Computed values

| crystal | space group | case | method | remark | average Fermi velocity [×10⁵ m/s] |
|---|---|---|---|---|---|
| NaIrO3 | Cmcm | relaxed using the r2SCAN functional, a the shortest axis and b the longest | HSE | - | 4.31 |
| LiMgPdSn | F-43m | after r2SCAN structural relaxation | GGA-PBEsol | - | 10.0 |
| Hf3Ni4Ge4 | Immm | r²SCAN geometry, a < b < c setting | GGA-PBEsol | - | 3.57 |
| MnP-type PtGe | Pnma | geometry optimized at the r²SCAN level, axis convention b < a < c | r2SCAN+SOC | - | 7.19 |
| filled Re3B-type V3PN | - | relaxed using the r2SCAN functional, a the shortest axis and b the longest | GGA-PBEsol | - | 2.88 |
| MgAu2Ga | P63/mmc | after r2SCAN structural relaxation | HSE | - | 13.4 |
| Lu2MgGe2 | P4/mbm | r2SCAN structure | LAK | - | 5.95 |
| A15 Nb3Rh | - | after r2SCAN structural relaxation | GGA-PBEsol | - | 3.85 |
| SrHg2 | P6/mmm | r2SCAN structure | r²SCAN | the lattice has imaginary phonons at 295 K in one or more functionals | 7.33 |
| BaPd2P4 | I4/mmm | after r2SCAN structural relaxation | r2SCAN+SOC | - | 5.29 |
| SrCu | P63/mmc | after r2SCAN structural relaxation | GGA-PBEsol | without dispersion, so weakly bound layers or chains may lie too far apart | 5.92 |
| Li2Ca | Fd-3m | r2SCAN structure | LAK | - | 7.61 |